Calculated properties

Formula, Space group, System, Theory, Remark, Result
ReNbS3Te, P3m1, "point defect Bi(Te), 1-in-4 replacement", rev-vdW-DF2, doubtful: it includes the strain energy of another functional's geometry, substitution energy -0.1 eV
chalcopyrite copper indium sulfide(110), I-42d, slab thickness = 5.9 Å, GGA-PBE, -, surface energy 0.4 J m⁻²